DFT results

When AgBa$_2$O$_4$Sc (space group P4/mmm, tetragonal) is calculated with vdW-DF3-opt1, the electron band mass is 1.74 mₑ.
When CrGaMn$_2$ (space group Fm-3m, cubic) is calculated with PET-OMat-S (machine-learned potential), the bulk modulus B is 156 GPa.
We ran DD-RSH-CAM on In2GaAlAs4 (space group Cm) and found that its computed band gap is 1.07 eV.
We ran OFR2 on Cu3Au-type Ir$_3$V and found that its density of states within about 0.2 eV of the Fermi energy is 0.519 states/eV per atom and its mean Fermi velocity ⟨v$_F$⟩ is 4.945 10⁵ m/s.